First-principles data

a-InGaZnO (In:Ga:Zn = 3:2:1), O atom (bonded to 3 In and 1 Ga; 2.55 Å from the defect) at an O vacancy holding two H (charge +2; as one H on metal and a hydroxyl; the missing O was bonded to 2 In, 1 Ga and 1 Zn; nearest metals Ga at 1.9 Å, Zn at 2.4 Å, In at 2.7 Å, In at 3.0 Å and In at 3.7 Å) by r2SCAN (remark: such values missed their lab check; a learned potential made the glass) -> NQCC C_Q for ¹⁷O 2.29 MHz, η (EFG) 0.66